DFT results

Cu5AuPt4 [P4/mmm]
functional: PET-OMat-S (machine-learned potential)
lowest optical phonon at the zone centre (negative if imaginary): 38.59 cm⁻¹

Bi2Ca5OSe [P4/mmm]
functional: MACE-MPA-0 (machine-learned potential)
lowest optical phonon at the zone centre (negative if imaginary): 29.40 cm⁻¹

CdHg2ZnTe4 [R3m]
functional: PBEsol
lowest optical phonon at the zone centre (negative if imaginary): 18.99 cm⁻¹

C4H5N3Se [P-1]
functional: PET-OMat-S+D3(BJ) (machine-learned potential)
lowest optical phonon at the zone centre (negative if imaginary): 30.47 cm⁻¹

NbNaCs2OH5 [I4mm]
functional: SevenNet-0 (machine-learned potential)
lowest optical phonon at the zone centre (negative if imaginary): 44.33 cm⁻¹

α′-InAg3
functional: r²SCAN
lowest optical phonon at the zone centre (negative if imaginary): 89.47 cm⁻¹

cyclohexasulfur (sulphur), pressurized to 0.5 GPa
functional: HSE06+D3
lowest optical phonon at the zone centre (negative if imaginary): 76.93 cm⁻¹

Sn6ScY [P4/mmm]
functional: PET-MAD-S 1.6 (machine-learned potential)
lowest optical phonon at the zone centre (negative if imaginary): 34.69 cm⁻¹